{"compound": "gaseous Co(CO)2(NO)(NH3)", "system": "name: amminedicarbonyl(nitrosyl)cobalt", "method": "G0W0@ωB97X-D3(BJ)//ωB97X-D3(BJ)", "remark": "not checked against measurements; spin-contaminated", "binding energy of occupied level 1 (counted from the highest, with levels of like energy grouped) [eV]": 7.4, "binding energy of occupied level 2 (counted from the highest, with levels of like energy grouped) [eV]": 7.6, "binding energy of occupied level 3 (counted from the highest, with levels of like energy grouped) [eV]": 8.2, "binding energy of occupied level 4 (counted from the highest, with levels of like energy grouped) [eV]": 8.3, "binding energy of occupied level 5 (counted from the highest, with levels of like energy grouped) [eV]": 8.6, "binding energy of occupied level 6 (counted from the highest, with levels of like energy grouped) [eV]": 9.3}
{"compound": "hexagonal lanthanum oxide", "space_group": "#164", "system": "Ge atom occupying a La lattice site, charge -2, spin 1/2, about C1 symmetry, nucleus: O with 5 La at 2.39 to 2.81 Å, 3.43 Å from the atom with the most spin", "method": "r2SCAN on HSE06 geometries", "remark": "this charge is never the stable one; in a test radical the isotropic part was over 25% off the all-electron value", "isotropic ¹⁷O hyperfine coupling a [MHz]": -10.7, "axial ¹⁷O hyperfine coupling b (A∥ = a + 2b) [MHz]": -2.73}
{"compound": "amorphous In-Ga-Zn oxide (In:Ga:Zn = 3:1:2)", "system": "O atom (of a hydroxyl; neighbours In at 2.08 Å (which has 6 O), In at 2.13 Å (6 O), Zn at 2.15 Å (5 O); H at 1.005 Å; 1.01 Å from the defect) at interstitial H (charge +1; as a hydroxyl; nearest metals In at 2.5 Å, Ga at 2.5 Å, In at 2.6 Å, In at 2.7 Å and Zn at 2.8 Å)", "method": "LAK ΔSCF on r2SCAN geometries", "remark": "a learned potential made the glass; without the cell's charged background, about 0.2 eV higher per unit of positive charge", "core-level O 1s binding-energy shift (relative to its element's mean in the defect-free film) [eV]": 1.28}
{"compound": "antiferrodistortive strontium titanate", "system": "Os atom occupying a Ti lattice site, charge -1, spin 1/2, about C4h symmetry, nucleus: Ti with 6 O at 1.85 to 2.02 Å, 3.87 Å from the atom with the most spin, mean of 2 alike", "method": "HSE", "remark": "not checked against measurements; some of the distortion may be the host's own", "quadrupole coupling eQVzz/h of ⁴⁷Ti [MHz]": -12.1, "field-gradient asymmetry η": 0.00}